Calculated properties

Task: estimate the BEEF-vdW result for Sb replacing Sn in La$_4$Sn$_3$ (I$\bar{4}$3d) (1 in 12) (remark: doubtful: it includes the strain energy of another functional's geometry).
Answer: substitution energy E$_{sub}$ -0.85 eV

Task: estimate the WC result for Ga substituting for Zn in Cu2ZnSnO4 (C2/m) (1 in 4) (remark: doubtful: it includes the strain energy of another functional's geometry).
Answer: substitution energy E$_{sub}$ -0.31 eV

Task: estimate the r2SCAN result for Zn replacing Al in Al$_2$IrO$_6$ (P4$_2$/mnm) (1 in 8).
Answer: substitution energy E$_{sub}$ 5.74 eV

Task: estimate the r²SCAN+rVV10 result for Al replacing Ga in Ag$_2$GaGeTe$_4$ (I$\bar{4}$) (1 in 4) (remark: doubtful: it includes the strain energy of another functional's geometry).
Answer: substitution energy E$_{sub}$ -0.39 eV

Q: What does r2SCAN give for Ge replacing In (site 1 of 2) in In$_3$PdPt$_{12}$ (P4/mmm) (1 in 6)?
A: The substitution energy E$_{sub}$ is 0.90 eV.

Task: estimate the r²SCAN+rVV10 result for Ag replacing Rh in PtRhScSn (I$\bar{4}$m2) (1 in 8).
Answer: substitution energy E$_{sub}$ 1.51 eV

Q: What does MACE-MPA-0 (machine-learned potential) give for Pd on a lattice site in 2H-silver (1 in 36)?
A: The substitution energy E$_{sub}$ is -0.23 eV.

Q: What does TM give for Hf replacing Sc in NbSc$_2$Si$_2$ (P4/mbm) (1 in 12) (remark: doubtful: it includes the strain energy of another functional's geometry)?
A: The substitution energy E$_{sub}$ is -0.46 eV.

Q: What does PBEsol give for Pb replacing In (site 2 of 2) in AlAs$_6$Ga$_2$In$_3$ (P2) (1 in 6) (remark: doubtful)?
A: The substitution energy E$_{sub}$ is 1.16 eV.

Task: estimate the PBEsol result for Si replacing C in β-cadmium oxalate (1 in 8).
Answer: substitution energy E$_{sub}$ -1.81 eV

Q: What does optB88-vdW give for Ag replacing Cu in AlCuPt$_2$ (Pmmm) (1 in 8) (remark: doubtful: it includes the strain energy of another functional's geometry)?
A: The substitution energy E$_{sub}$ is 0.65 eV.

Q: What does SevenNet-l3i5 (machine-learned potential) give for N replacing O (site 2 of 5) in SiO$_2$ (silica) (Cmc2$_1$) (1 in 16)?
A: The substitution energy E$_{sub}$ is 5.37 eV.

Task: estimate the PBEsol result for Rh replacing Al (4-fold site) in rhombohedral aluminum carbide (1 in 28).
Answer: substitution energy E$_{sub}$ 3.63 eV

Task: estimate the MACE-MPA-0 (machine-learned potential) result for P replacing O in alpha-PbO2-type germanium dioxide (1 in 16).
Answer: substitution energy E$_{sub}$ 5.85 eV

Task: estimate the PBEsol result for N replacing O in La$_3$OSc (R$\bar{3}$m) (1 in 7).
Answer: substitution energy E$_{sub}$ 3.08 eV

Task: estimate the r2SCAN result for Ag replacing Co in Co$_3$Si (P6$_3$/mmc) (1 in 18).
Answer: substitution energy E$_{sub}$ 2.14 eV